Computed values

* Cu2ZnGeSe3Te (space group No. 38): PET-OMat-S (machine-learned potential) K0 56 GPa
* Ba2SeH2 (space group I4/mmm): GGA-PBEsol K0 38 GPa